Crystal  Method  Interface distance d_int [angstrom]
Pt (111) on top of tetragonal zirconia-structured HfO2 (001)  r2SCAN+rVV10  2.02
In (101) on top of polar orthorhombic hafnia-structured ZrO2 (210)  r2SCAN+rVV10  2.03